Calculated properties

cubic Co7NiSi16 (space group Fm-3m)
functional: r2SCAN meta-GGA
B0: 196 GPa

Sr4Au2N (space group I4/mmm)
functional: r2SCAN meta-GGA
B0: 40 GPa

trigonal CoPtF6 (space group P-31c)
functional: r²SCAN+U
B0: 60 GPa

Y4Rh7Bi6 (space group Im-3m)
functional: r2SCAN meta-GGA
B0: 118 GPa

tetragonal ordered BaIn0.5Ga3.5 (space group P-4m2)
functional: r2SCAN meta-GGA
B0: 52 GPa

tetragonal IrInGe (space group P4/nmm)
functional: r2SCAN meta-GGA
B0: 137 GPa

monoclinic Cs2U3TaO12 (space group C2/m)
functional: r²SCAN+U
B0: 84 GPa

tetragonal ordered Ta1.8Nb0.2O5 (space group I-4)
functional: r2SCAN meta-GGA
B0: 183 GPa

lizardite-2H1 (Mg3Si2O5(OH)4)
functional: r²SCAN+rVV10
B0: 79 GPa

monoclinic YSc3S6 (space group P21/m)
functional: r2SCAN meta-GGA
B0: 82 GPa

orthorhombic Cs2S2 (space group Immm)
functional: r²SCAN+rVV10
B0: 15 GPa

Zr6RhP2 (space group P-62m)
functional: r2SCAN meta-GGA
B0: 137 GPa

orthorhombic Sc3Nb (space group Pmm2)
functional: r2SCAN meta-GGA
B0: 78 GPa

tetragonal YbCr4Al8 (space group I4/mmm)
functional: r2SCAN meta-GGA
B0: 90 GPa

orthorhombic Sr2Ag3Ga2 (space group Cmcm)
functional: r2SCAN meta-GGA
B0: 49 GPa

trigonal La4Ag3Zn2 (space group P-3m1)
functional: r2SCAN meta-GGA
B0: 55 GPa

C7H12N6 (space group P-1)
functional: r²SCAN+rVV10
B0: 21 GPa

monoclinic Ca2NbN3 (space group C2/c)
functional: r2SCAN meta-GGA
B0: 122 GPa

SrHf15O31 (space group P1)
functional: r2SCAN meta-GGA
B0: 199 GPa

tetragonal LaRhSn3 (space group I4mm)
functional: r2SCAN meta-GGA
B0: 82 GPa

tetragonal Y2CoNi3P4 (space group P-4m2)
functional: r2SCAN meta-GGA
B0: 153 GPa

tetragonal Y2NiAu3Al4 (space group P-4m2)
functional: r2SCAN meta-GGA
B0: 114 GPa

cubic Sr6UO8 (space group Fm-3m)
functional: r²SCAN+U
B0: 85 GPa

orthorhombic Sn3SeS3 (space group Cmcm)
functional: r²SCAN+rVV10
B0: 45 GPa

orthorhombic Ca4GaSi3 (space group Pmm2)
functional: r2SCAN meta-GGA
B0: 53 GPa

monoclinic Sr3CrSn2O9 (space group C2/m)
functional: r²SCAN+U
B0: 171 GPa

tetragonal LaYSc2Co (space group P4/mmm)
functional: r2SCAN meta-GGA
B0: 58 GPa

Sr2In3 (space group Fdd2)
functional: r2SCAN meta-GGA
B0: 35 GPa

Zn4B2S6O25 (space group P-3)
functional: r2SCAN meta-GGA
B0: 67 GPa

monoclinic Mg7Pd2Zn2 (space group C2/m)
functional: r2SCAN meta-GGA
B0: 65 GPa

triclinic C9H10NO12Pr (space group P-1)
functional: r²SCAN+rVV10
B0: 33 GPa

Sc3NiPd2Ga3 (space group P-62m)
functional: r2SCAN meta-GGA
B0: 119 GPa